DFT results

At the MACE-MPA-0 (machine-learned potential) level, Pd$_2$Ni$_2$SiGe$_3$ (Pm) (biaxially strained by -1% in the (001) plane) shows a ΔE vs. the undeformed cell of 1.644 meV per atom and an average in-plane normal stress (+ tensile, − compressive) of -1.826 GPa. At the WC level, Na$_2$PdC$_2$ (P-3m1) (biaxially strained by -1.2% in the (0001) plane) shows a ΔE vs. the undeformed cell of 1.222 meV per atom and an average in-plane normal stress (+ tensile, − compressive) of -0.943 GPa. At the PET-OMat-S (machine-learned potential) level, rhombohedral BaTiO$_3$ ((0001) plane strained biaxially by +2%, remaining dimensions unchanged) shows a ΔE vs. the undeformed cell of 8.659 meV per atom and an average in-plane normal stress (+ tensile, − compressive) of 4.814 GPa. According to CHGNet 0.3.0+D3(BJ) (machine-learned potential), BaSrTi$_2$O$_6$ (P4/mmm) ((001) plane strained biaxially by +3%, remaining dimensions unchanged) has a ΔE vs. the undeformed cell of 25.26 meV per atom and an average in-plane normal stress (+ tensile, − compressive) of 10.07 GPa. At the DFT-PBEsol level, Ge$_9$Si (I-4m2) (biaxially strained by +1.2% in the (001) plane) shows a ΔE vs. the undeformed cell of 2.343 meV per atom and an average in-plane normal stress (+ tensile, − compressive) of 1.488 GPa. According to DFT-PBEsol, SD-Li$_2$PNO$_2$ (biaxially strained by +3% in the (010) plane) has a ΔE vs. the undeformed cell of 9.772 meV per atom and an average in-plane normal stress (+ tensile, − compressive) of 5.670 GPa. According to DFT-PBE, antifluorite Na$_2$Se (uniaxial strain ε = +2% along [001]) has a ΔE vs. the undeformed cell of 0.940 meV per atom and a tension-positive uniaxial stress of 0.759 GPa. At the PET-OMat-S (machine-learned potential) level, YScInN$_3$ (P3m1) (biaxially strained by -0.8% in the (10-10) plane) shows a ΔE vs. the undeformed cell of 1.778 meV per atom and an average in-plane normal stress (+ tensile, − compressive) of -2.748 GPa.